BEEF-vdW predicts that KLaBr4 (P4/mmm) has an elastic constant C33 of 34.08 GPa, an elastic constant C44 of 5.13 GPa, a Poisson's ratio (Hill average) of 0.316, a longitudinal speed of sound in a polycrystal of 3.068 km/s, a transverse speed of sound in a polycrystal of 1.592 km/s and an elastic Debye temperature of 160.8 K.
rVV10 predicts that COSe (R3m) has an elastic constant C33 of 42.81 GPa, an elastic constant C44 of 3.07 GPa and a Poisson's ratio (Hill average) of 0.273.
hybrid DFT (HSE06) gives Ru2VO6 (P42/mnm) an elastic constant C33 of 353.8 GPa, an elastic constant C44 of 136.7 GPa, a Poisson's ratio (Hill average) of 0.337, a longitudinal speed of sound in a polycrystal of 8.266 km/s, a transverse speed of sound in a polycrystal of 4.100 km/s and an elastic Debye temperature of 636.3 K.
DFT (PBEsol) gives CaIn2Sb (P4/mmm) (at the lattice parameters of CaIn2Bi) an elastic constant C33 of 45.09 GPa, an elastic constant C44 of 12.65 GPa, a Poisson's ratio (Hill average) of 0.341, a longitudinal speed of sound in a polycrystal of 2.914 km/s, a transverse speed of sound in a polycrystal of 1.432 km/s and an elastic Debye temperature of 159.6 K.